Calculated properties

Within rev-vdW-DF2, an ordered monolayer of the thiol C6H5F9S (R-SH → RS* + H*, R = 1H,1H,2H,2H-perfluorohexyl, H* on a surface anion) on bare m-WO3(001) surface (remark: this kind of calculation missed its lab check; at one density or more, protons moved, so the layer isn't quite the equation's product) is found to have a packing density with the lowest energy per molecule (out of 1.84 and 3.69) of 3.69 molecules/nm². Within BEEF-vdW on rev-vdW-DF2 geometries, an ordered monolayer of the sulfonic acid C4H10O3S (R-SO3H → RSO3* + H*, R = butyl, H* on a surface anion) on pristine (0001) face of the α polymorph of Al2O3 (remark: this kind of calculation missed its lab check) is found to have a packing density with the lowest energy per molecule (out of 2.56, 3.41 and 5.11) of 3.41 molecules/nm². Within rev-vdW-DF2, an ordered monolayer of the thiol C18H38S (R-SH → RS* + ½ H2, R = octadecyl) on clean Ag(111) single-crystal surface (remark: this kind of calculation missed its lab check; without the metal adatoms that real thiolates bind) is found to have a packing density with the lowest energy per molecule (out of 3.97, 4.63 and 5.56) of 5.56 molecules/nm². Within r2SCAN+rVV10 on rev-vdW-DF2 geometries, an ordered monolayer of the phosphonic acid C8H19O3P (R-PO(OH)2 → RPO3* + H2, R = octyl) on clean W(110) single-crystal surface (remark: this kind of calculation missed its lab check) is found to have a packing density with the lowest energy per molecule (out of 3.54, 4.04 and 4.72) of 4.72 molecules/nm². An ordered monolayer of the thiol C4H10S (R-SH → RS* + ½ H2, R = butyl) on clean Co(0001) single-crystal surface was studied in r2SCAN+rVV10 on rev-vdW-DF2 geometries (remark: this kind of calculation missed its lab check), where its packing density with the lowest energy per molecule (out of 3.81, 4.76 and 5.44) equals 5.44 molecules/nm². An ordered monolayer of the phosphonic acid C6H7O3P (R-PO(OH)2 → RPO3H* + H*, R = phenyl, H* on a surface anion) on bare monoclinic HfO2(-111) was studied in r2SCAN+rVV10 on rev-vdW-DF2 geometries (remark: this kind of calculation missed its lab check; at one density or more, a proton has passed between the heads, so the equation gives their average form; at one density or more, protons moved, so the layer isn't quite the equation's product), where its packing density with the lowest energy per molecule (out of 2.29 and 4.58) equals 2.29 molecules/nm². An ordered monolayer of the carboxylic acid C9H18O2 (R-COOH → RCOO* + ½ H2, R = octyl) on clean Cu(100) single-crystal surface was studied in BEEF-vdW on rev-vdW-DF2 geometries (remark: this kind of calculation missed its lab check), where its packing density with the lowest energy per molecule (out of 3.94, 4.51 and 5.26) equals 4.51 molecules/nm². An ordered monolayer of the thiol C11H24S (R-SH → RS* + ½ H2, R = undecyl) on bare TiN(100) was studied in r2SCAN+rVV10 on rev-vdW-DF2 geometries (remark: this kind of calculation missed its lab check), where its packing density with the lowest energy per molecule (out of 3.2, 3.74 and 4.48) equals 4.48 molecules/nm². Within r2SCAN+rVV10 on rev-vdW-DF2 geometries, an ordered monolayer of the alcohol C12H26O (R-OH → RO* + H*, R = dodecyl, H* on a surface anion) on clean Cu2O(111) (remark: this kind of calculation missed its lab check; a non-stoichiometric surface may be more stable; at one density or more, not every molecule is bonded to the surface; at one density or more, protons moved, so the layer isn't quite the equation's product; at one density or more, includes a rearrangement of the surface) is found to have a packing density with the lowest energy per molecule (out of 3.23 and 4.84) of 3.23 molecules/nm². Within r2SCAN+rVV10 on rev-vdW-DF2 geometries, an ordered monolayer of the amine C4H11N (R-NH2 → RNH2*, R = butyl) on bare monoclinic ZrO2(-111) (remark: this kind of calculation missed its lab check) is found to have a packing density with the lowest energy per molecule (out of 2.25 and 4.51) of 2.25 molecules/nm². An ordered monolayer of the thiol C11H25NS (R-SH → RS* + ½ H2, R = 11-aminoundecyl) on clean Ru(0001) single-crystal surface was studied in optB88-vdW on rev-vdW-DF2 geometries (remark: this kind of calculation missed its lab check), where its packing density with the lowest energy per molecule (out of 3.97, 4.54 and 5.29) equals 4.54 molecules/nm². An ordered monolayer of the phosphonic acid C12H11O3P (R-PO(OH)2 → RPO3H* + ½ H2, R = biphenyl-4-yl) on bare Mo(110) was studied in r2SCAN+rVV10 on rev-vdW-DF2 geometries (remark: this kind of calculation missed its lab check), where its packing density with the lowest energy per molecule (out of 3.58, 4.09 and 4.77) equals 4.77 molecules/nm².